r2SCAN with spin–orbit coupling gives hole-type charge carriers in CdSnSbAs (space group Cc) (remark: The undoped crystal's own electrons and holes change the coefficient by 10 μV/K or more up to 10¹⁹ per cm³ at 300 K, up to 10¹⁹ at 600 K and up to 10²⁰ at 900 K, and the second set's often at heavier doping and lower temperature too. Those values, of which some even have their sign reversed, hang on the gap, and on giving electrons and holes the same relaxation time. r2SCAN usually makes a gap too narrow. HSE06 gives these bands a gap of 0.09 eV) a maximum S²σ/τ at room temperature for abs(S) ≥ 100 μV/K of 4.3 ×10¹⁰ W/(m K² s), a maximum S²σ/τ at 600 K for abs(S) ≥ 100 μV/K of 18 ×10¹⁰ W/(m K² s) and a maximum S²σ/τ at 900 K for abs(S) ≥ 100 μV/K of 38 ×10¹⁰ W/(m K² s). r2SCAN with spin–orbit coupling predicts that electrons in K3Cu3P2 (space group R-3m) has a maximum PF/τ at room temperature of 13 ×10¹⁰ W/(m K² s), a maximum PF/τ at 600 K of 42 ×10¹⁰ W/(m K² s) and a maximum PF/τ at 900 K of 72 ×10¹⁰ W/(m K² s).